Computed values

## O vacancy with added H near the interface of amorphous Al2O3 on β-Ga2O3(-201), z = 1.1 Å into amorphous Al₂O₃, with z = 0 at interface 1
r2SCAN meta-GGA results
remark: one site in one model; not checked against measurements
binding energy (positive if bound) relative to interstitial H 5.3 Å into the amorphous Al2O3 (Fermi level at the CBM of β-Ga2O3): 0.94 eV